We ran WC on monoclinic cesium mercury telluride (Cs<sub>2</sub>Hg<sub>2</sub>Te<sub>3</sub>) [#12] (sheared by +4.5% between the [100] and [010] axes) and found that its calculated band gap is 0.3 eV.